## amorphous phase of In-Ga-Zn-O with 2:1:1 cation stoichiometry, O atom (bonded to 2 In and 1 Ga; 3.18 Å from the defect) at an O vacancy holding one H (charge -1; as H on metal; the missing O was bonded to 1 In, 1 Ga and 1 Zn; nearest metals In at 2.2 Å, In at 2.6 Å, Ga at 3.3 Å, Zn at 3.6 Å and Ga at 3.8 Å)
HSE06 on r²SCAN geometries results
remark: such values missed their lab check; a learned potential made the glass; it may ionize in a larger cell; metals trap two of the electrons, and in HSE06 such forms are almost never as stable as charge +1; includes a lasting rearrangement of the glass
¹⁷O QCC (C_Q): 4.79 MHz

## aqueous-phase deprotonation [Cr(H2O)6]²⁺ → [Cr(OH)(H2O)4]⁺ + H⁺ + H2O
PBE0-D3(BJ)/SMD//B3LYP-D4 with no outer waters and a literature proton hydration energy results
remark: the same calculation in ωB97M-V/SMD missed its lab check; the method's mean absolute error on like measurements is 4.1 log units
dissociation constant (pKa, 25 °C): 6.8

## InGaZnO4 (amorphous, quench rate = 270 K/ps), In atom (bonded to 6 O; 3.82 Å from the defect) at an O vacancy holding one H (charge -1; as H on metal; the missing O was bonded to 2 In and 1 Ga; nearest metals In at 1.8 Å, Ga at 2.1 Å, In at 2.4 Å, In at 3.5 Å and Ga at 3.5 Å)
HSE06 on r²SCAN geometries results
remark: such values missed their lab check, which had only other elements; a learned potential made the glass; it may ionize in a larger cell; metals trap two of the electrons, and in HSE06 such forms are almost never as stable as charge +1
C_Q(¹¹⁵In): 239 MHz

## gas-phase reaction Mo(MeCp)(CO)2(NO) + SiH(NH2)3 → MoH(CO)2(NO) + Si(NH2)3(cyclo[C(CH3)CHCHCHCH]), second reactant: a molecular model of a hydride on nitride; surface modeled: silicon nitride
r²SCAN-D4//ωB97X-D3(BJ) results
remark: not checked against measurements; the saddle lies below the separated products; another of the model's groups binds in the highest saddle, which may lie too low
activation enthalpy ΔH‡ at 298 K for the singlet pathway from isolated reactants: 135.3 kJ/mol

## hydrogenated amorphous silicon nitride (a-SiN:H, 20 at.% H, Si44N62H26 supercell), one He atom, static, min.-energy site, 1 cell, d(center–nearest atom) = 2.18 Å in pristine glass, min. contact d(He···H) = 2.25 Å
r²SCAN+rVV10 results
remark: the glass is a bond-switching model
harmonic wavenumber ν̃ of the highest-frequency guest mode in a rigid glass matrix: 250 1/cm
guest harm. vib. freq. (2nd highest, glass fixed): 180 1/cm
harmonic vibrational frequency of the guest's 3rd highest mode with the glass atoms frozen: 100 1/cm

## gaseous SnF4(SMe2), name: (dimethyl sulfide)tetrafluorotin
ωB97M-V//ωB97X-D3(BJ) results
cation relaxation energy, E(relaxed) − E(at neutral geometry), for a cation in loosely bound fragments: -1.52 eV
ΔE_relax (anion, neutral geometry → anion geometry): -1.35 eV

## clean TiN(100), reaction HfCp2Cl2 → Hf(C5H5)2Cl* + Cl* (HfCp2Cl2 = dichlorobis(cyclopentadienyl)hafnium), supercell area of 1.16 nm²
rev-vdW-DF2//r²SCAN+rVV10 results
remark: not checked against measurements
ΔE, separated reactants → adsorbed products: -0.68 eV

## a regular Ga-O bond near the interface of amorphous Al2O3 on amorphous In3GaZn2O8, 0.4 Å into the amorphous Al2O3 from interface 1, total charge 0, reaction: Ga-O + NH3 → Ga-NH2 + H-O
DFT (r2SCAN) results
remark: one path at one site in one model; a doubtful saddle; no saddle lies above both ends; not checked against measurements
saddle-point energy relative to the neutral site and NH3 at infinite separation: 1.64 eV

## monoclinic MoP4 (molybdenum tetraphosphide) [C2/c, no. 15], r²SCAN geometry, a < c < b setting
PBEsol + Boltzmann transport with a constant relaxation time results
remark: the same calculation in r2SCAN missed its lab check on Hall coefficients for a constant mean free path; a component's sign depends on the scattering that is assumed
ordinary Hall effect (OHE) coefficient averaged over orientations at 295 K (weak field, negative for electrons): -4.48 ×10⁻¹⁰ m³/C

## substitutional N at the O site in a-InGaZnO with In:Ga:Zn = 1:2:1, O site, originally CN = 3 with r(O–Ga) = 1.84, 1.87 Å and r(O–Zn) = 2.33 Å
hybrid DFT (HSE06) results
remark: a learned potential made the glass; not checked against measurements, and a related check on crystals missed; a single hole may be bound too weakly; one site in one model
donor level (+1/0) below E_c: 1.14 eV
acceptor level (0/-1) below E_c: 0.66 eV
donor level (+1/0) above E_v: 1.63 eV
acceptor level (0/-1) above E_v: 2.11 eV

## monoclinic hafnium(IV) oxide [P21/c, no. 14], vacant O site complexed with F substituting for O, charge state -1, at two O sites coordinated by 4 Hf at 2.14–2.25 Å and 3 Hf at 2.04–2.14 Å, respectively
DFT (r2SCAN) results
remark: such values missed their lab check, which had only other elements; the frozen core may make Hf's shifts 10 to 20% too large
Hf 4f XPS binding energy shift from the pristine host (initial-state approximation, one atom 1.2 Å away from the defect center): -1.20 eV
Hf 4f XPS binding energy shift from the pristine host (initial-state approximation, one atom 2.4 Å away from the defect center): -0.81 eV
Hf 4f XPS binding energy shift from the pristine host (initial-state approximation, one atom 2.6 Å away from the defect center): -0.94 eV
Hf 4f XPS binding energy shift from the pristine host (initial-state approximation, one atom 3.0 Å away from the defect center): 0.11 eV
Hf 4f XPS binding energy shift from the pristine host (initial-state approximation, one atom 3.5 Å away from the defect center): 0.09 eV
Hf 4f XPS binding energy shift from the pristine host (initial-state approximation, one atom 3.7 Å away from the defect center): -0.60 eV

## sphalerite-structure GaN:(Zn,Nb) with 8.33 at.% Zn and 4.17 at.% Nb relative to all cations, zero external stress, random alloy modelled by one Ga42Zn4Nb2N48 SQS
DFT (PBEsol) results
remark: not checked against measurements
total energy relative to the wurtzite structure: 44.6 meV per formula unit

## amorphous indium-zinc oxide (1:3 In:Zn), O atom (bonded to 2 In and 2 Zn at 1.99 to 2.46 Å), melt-quench model no. 2, without defects
LAK on r²SCAN geometries results
remark: such values missed their lab check; a learned potential made the glass
¹⁷O QCC (C_Q): 1.62 MHz

## gas-phase DEA channel GaCl3(CO) + e⁻ → GaCl2(CO)⁻ (as loosely bound fragments) + Cl
r²SCAN-D4//ωB97X-D3(BJ) results
remark: not checked against measurements
thermochemical threshold at 0 K: 1.37 eV

## wurtzite gallium mononitride, interstitial Zn atom, at the global minimum of its migration energy profile
DFT (PBEsol) results
remark: a rival form or path lies close; not checked against measurements
charge-state +2 relaxation volume, Fermi level pinned to the valence band edge: 13.3 Å3
V_rel (q = +2, E_F = CBM): 24.5 Å3

## otherwise H-covered silicon(001)-2×1, strained by −1.5% in-plane, reaction Cl* + H* → HCl(g) (recombinative desorption) at the two atoms of one dimer (Si-Cl and Si-H), surface supercell of 2.29 nm²
r²SCAN+rVV10 results
remark: this method missed its lab check on barriers; the saddle may be that of another motion
reaction barrier: 2.81 eV
reverse activation energy from the adsorbed products: 0.01 eV
effective energy barrier including the desorption step (largest climb from any state to any later state): 3.07 eV

## 4H-polytype SiC(0001) otherwise covered by H, reaction SiH2(g) → SiH2* (addition to dangling bonds; one Si atom bonds to the bare site) at a bare Si atom, Si-H at a neighbouring site, 0.98 nm² periodic surface cell
HSE06-D3(BJ)//r²SCAN+rVV10 results
remark: not checked against measurements; a structure isn't fully relaxed
energy change on going from the separated reactants to the product: -2.98 eV

## I_W defect 5.1 Å beneath the Si-terminated surface of tetragonal WSi2(112)
rev-vdW-DF2 results
remark: metastable, as a structure with a displaced host atom lies lower
I height above the topmost atoms of the clean surface: -4.54 Å
off-centre displacement of the iodine atom: 0.57 Å
distance from the iodine atom to its nearest silicon neighbor: 2.67 Å
distance from the iodine atom to its nearest tungsten neighbor: 2.84 Å
partial charge on I from Bader analysis: -0.28 e
maximum host-atom displacement Δr_max: 0.75 Å

## densified a-SiO2, reaction Si-O + HF → Si-F + H-O of one molecule with one Si-O bond, min. found across such bonds
rev-vdW-DF2 on r²SCAN+rVV10 geometries results
remark: the same calculation in r2SCAN+rVV10 missed its lab check on reaction energies; the glass is a bond-switching model
reaction energy relative to the gas-phase molecule and the pristine glass (negative = exothermic): -0.86 eV

## amorphous indium-zinc oxide (2:1 In:Zn), O atom (bonded to 3 In; 2.52 Å from the defect) at interstitial H (charge -1; as H on metal; nearest metals In at 1.9 Å, In at 1.9 Å, In at 3.0 Å, In at 3.1 Å and In at 3.4 Å)
DFT (r2SCAN) results
remark: not checked against measurements; a learned potential made the glass; the structure isn't a minimum in HSE06; usually not the lowest form at this charge; without the cell's charged background, about 0.2 eV higher per unit of positive charge; with the core hole its sign may differ
initial-state contribution to the O 1s binding energy shift from the average over O atoms in the defect-free film: -0.41 eV
defect-induced initial-state shift in the O 1s binding energy of the same atom: -0.22 eV

## removal of OH from gaseous AlF(OH)2 to leave AlF(OH)
B2GP-PLYP-D3(BJ)//ωB97X-D3(BJ) results
remark: not checked against measurements
energy required to break the bond at T = 0 K: 5.46 eV

## isolated system of one neutral boron atom and one neutral iodine atom, energetically lowest electronic state obtained
scalar-relativistic r²SCAN results
gap from the lowest to the next electron configuration found with the atoms 1.6 Å apart: 0.96 eV

## orthorhombic LuPt2Si [Pnma, no. 62], structure relaxed with r2SCAN, axes chosen so that a > b > c
LAK results
Sharvin conductance per unit area through the (001) plane: 0.397 ×10¹⁵ S/m²
Sharvin conductance per unit area through the (100) plane: 0.249 ×10¹⁵ S/m²
Sharvin conductance per unit area through the (010) plane: 0.392 ×10¹⁵ S/m²
Sharvin conductance per unit area through the (110) plane: 0.316 ×10¹⁵ S/m²
Sharvin conductance per unit area through the (101) plane: 0.347 ×10¹⁵ S/m²
Sharvin conductance per unit area through the (011) plane: 0.364 ×10¹⁵ S/m²

## SiF4(a) → SiF3(a) + F(a) on the Ir(211) facet
harmonic transition-state theory on RPBE//rev-vdW-DF2 results
log10 of the backward rate constant in site⁻¹ s⁻¹ at 300 °C and unit coverages: 3.9
log10 of the reactive uptake coefficient per gas-surface collision at T = 300 °C: -12.7